First-principles data

| Formula | Space group | Case | Method | Remark | Result |
|---|---|---|---|---|---|
| CsCuF6 | R-3 | +0.5% biaxial strain in the (10-10) plane | PET-OMAD-S (machine-learned potential) | - | energy relative to the unstrained cell 0.079 meV/atom; mean in-plane stress, positive in tension 0.159 GPa |
| Pb6SSe4Te | P3m1, trigonal | (0001) in-plane biaxial strain of +2.4% | GFN1-xTB (tight binding) | - | energy relative to the unstrained cell 6.840 meV/atom; mean in-plane stress, positive in tension 1.734 GPa |
| BaZn2As2 | P-3m1, trigonal | (0001) biaxial strain, ε∥ = +2%, ε⊥ = 0 | PET-OMAD-S (machine-learned potential) | - | energy relative to the unstrained cell 7.019 meV/atom; mean in-plane stress, positive in tension 2.338 GPa |
| Ga4As3Bi | P-43m, cubic | [001]–[110] shear strain: +3% | r²SCAN | doubtful: the k-mesh, or the interpolation on it, may be too coarse | energy relative to the unstrained cell 2.956 meV/atom; shear stress 1.363 GPa |
| Ti3MoAl2 | P-3m1, trigonal | +1.5% [0001] uniaxial strain | EAM (force field) | - | energy relative to the unstrained cell 1.744 meV/atom; uniaxial stress, positive in tension 2.090 GPa |
| CSi5 | C222, orthorhombic | (010) in-plane biaxial strain of +4.5% | r²SCAN | - | energy relative to the unstrained cell 43.93 meV/atom; mean in-plane stress, positive in tension 9.028 GPa |
| Mg6SnSiNF | F-43m, cubic | -1.6% [111] uniaxial strain | vdW-DF3-opt1 | - | energy relative to the unstrained cell 1.425 meV/atom; uniaxial stress, positive in tension -1.724 GPa |
| Ir7Ni3 | C2/m, monoclinic | (001) biaxial strain, ε∥ = +2.25%, ε⊥ = 0 | SevenNet-0 (machine-learned potential) | - | energy relative to the unstrained cell 26.36 meV/atom; mean in-plane stress, positive in tension 13.01 GPa |
| BaTi2O5 | Pnma | +1.5% biaxial strain in the (100) plane, other dimensions held | rigid-ion Morse (force field) | - | energy relative to the unstrained cell 5.414 meV/atom; mean in-plane stress, positive in tension 4.010 GPa |
| Li4NCl | R-3m, rhombohedral | (10-10) in-plane biaxial strain of +1.5% | GGA-PBEsol | - | energy relative to the unstrained cell 1.185 meV/atom; mean in-plane stress, positive in tension 1.335 GPa |
| Pt7Ni5 | Pmm2, orthorhombic | (010) in-plane biaxial strain of -1% | PET-OMat-S (machine-learned potential) | - | energy relative to the unstrained cell 2.700 meV/atom; mean in-plane stress, positive in tension -3.096 GPa |
| Pb4Ga4GeS12 | P-42_1c, tetragonal | (001) in-plane biaxial strain of +1.2% | r²SCAN | - | energy relative to the unstrained cell 1.405 meV/atom; mean in-plane stress, positive in tension 0.760 GPa |
| Zr3TiO8 | I-42m, tetragonal | (001) in-plane biaxial strain of -0.8% | rigid-ion Morse (force field) | - | energy relative to the unstrained cell 2.842 meV/atom; mean in-plane stress, positive in tension -5.159 GPa |
| NaCl-type GaN | - | (110) biaxial strain, ε∥ = +1.5%, ε⊥ = 0 | N12 | - | energy relative to the unstrained cell 6.934 meV/atom; mean in-plane stress, positive in tension 8.094 GPa |
| Co3Ni | R-3m, rhombohedral | (0001) in-plane biaxial strain of -3% | MEAM (force field) | - | energy relative to the unstrained cell 25.92 meV/atom; mean in-plane stress, positive in tension -13.37 GPa |
| Zn2Cd2SSeTe2 | Amm2, orthorhombic | (001) biaxial strain, ε∥ = -2.4%, ε⊥ = 0 | Stillinger-Weber (force field) | - | energy relative to the unstrained cell 14.05 meV/atom; mean in-plane stress, positive in tension -3.734 GPa |
| Si2CGe | Cm, monoclinic | (001) biaxial strain, ε∥ = +1.5%, ε⊥ = 0 | r²SCAN | doubtful | energy relative to the unstrained cell 5.906 meV/atom |
| MgCu2WN4 | I-42m, tetragonal | under uniaxial strain of +3% in the [100] direction, other dimensions fixed | PET-MAD-S 1.6 (machine-learned potential) | - | energy relative to the unstrained cell 6.680 meV/atom; uniaxial stress, positive in tension 5.910 GPa |
| CdGd3O | R-3m, rhombohedral | under uniaxial strain of -3% in the [0001] direction, other dimensions fixed | CHGNet 0.3.0 (machine-learned potential) | - | energy relative to the unstrained cell 6.474 meV/atom; uniaxial stress, positive in tension -2.960 GPa |
| In3Al2Sb3As2 | Cm, monoclinic | (001) biaxial strain, ε∥ = +2%, ε⊥ = 0 | MACE-MPA-0 (machine-learned potential) | - | energy relative to the unstrained cell 7.835 meV/atom; mean in-plane stress, positive in tension 1.973 GPa |
| B1 NbC | - | [110]–[001] shear strain: +1.12% | vdW-DF2 | - | energy relative to the unstrained cell 0.683 meV/atom; shear stress 1.695 GPa |
| Sr6Pt2Au | P-31m, trigonal | (0001) in-plane biaxial strain of +2.4% | r²SCAN | - | energy relative to the unstrained cell 6.331 meV/atom; mean in-plane stress, positive in tension 1.054 GPa |
| Cd3MgS2Te2 | Pmm2, orthorhombic | (100) in-plane biaxial strain of -1.6% | PET-OMat-S+D3(BJ) (machine-learned potential) | - | energy relative to the unstrained cell 3.245 meV/atom; mean in-plane stress, positive in tension -1.097 GPa |
| Hg2Zn5S5Se2 | R3m, rhombohedral | (0001) in-plane biaxial strain of +1.6% | Stillinger-Weber (force field) | - | energy relative to the unstrained cell 4.533 meV/atom; mean in-plane stress, positive in tension 2.048 GPa |